r2SCAN run on (1 0 0)-oriented Sn2SiGe3 surface (I-4m2), 4.2 Å thick hydrogen-passivated film finished: surface formation energy with respect to the bulk and H2 molecules = 0.326 J m-2
r2SCAN run on SnZn8Cu4 (C2/m), aluminum at the zinc position (14-fold site), 1 in every 16 substituted finished: ΔE_sub = -0.09 eV
r2SCAN+D4 run on LuLa3O6 (Cm) (remark: doubtful) finished: hole effective mass (harmonic mean over directions) = 2.736 mₑ
PBEsol run on Sn2Mn2Ba (I4/mmm), neutral tin vacancy, 25-atom supercell, referenced to the pure elements finished: energy of formation = 1.97 eV
r2SCAN+SOC run on Sr7Ag3 (P63mc), Au substituting for Ag, 1 in 12 finished: near-Fermi-level density of states (DOS, window half-width ≈ 0.4 eV) = 0.830 states/eV per atom
r2SCAN run on Cd8Se3Te5 (Cm), mercury at the cadmium position (site 5 of 5), 1 in every 16 substituted finished: ΔE_sub = 0.83 eV
optPBE-vdW run on Ba2SrAg6 (P-31m) finished: near-Fermi-level density of states (DOS, window half-width ≈ 0.4 eV) = 0.406 states/eV per atom
GAM run on Ni3Co4Fe (R3m) finished: net spin moment = 1.48 μB per atom
HSE06 run on Cu3Pt3Ti2 (R32) finished: computed bandgap energy = 0.00 eV
PET-OMat-S (machine-learned potential) run on RuMnCaSi2 (I-4m2) finished: C44 = 69.29 GPa, VRH Poisson's ratio = 0.258, vL (polycrystal) = 6.079 km s⁻¹, transverse sound velocity vt of the polycrystalline aggregate = 3.474 km s⁻¹, elastic Debye temperature θD = 449.4 K
PBEsol run on SrPdNiSb2 (P4/nmm), (100) surface, 9.0 Å film finished: surface formation energy = 0.77 J m-2
r2SCAN run on (0 0 1)-oriented PdSr2 surface (Pnma), 9.6-Å-thick slab finished: E_vac − EF = 2.40 eV
HSE06 run on YbFe4Ge2 (P42/mnm) finished: near-Fermi-level density of states (DOS, window half-width ≈ 0.4 eV) = 0.536 states/eV per atom, electron spin polarization in an energy window around EF = -33.57 %, maximum site-projected spin moment = 2.846 μB
PBEsol run on Ga6Y (P4/nbm) finished: near-Fermi-level density of states (DOS, window half-width ≈ 0.4 eV) = 0.205 states/eV per atom
PBEsol run on MnNiF6 (R-3), (11-20) surface, 4.9 Å film finished: maximum site-projected spin moment = 2.857 μB
r2SCAN run on NaBaHgBi (F-43m), (110) surface, 5.7 Å film finished: ionization potential = 3.26 eV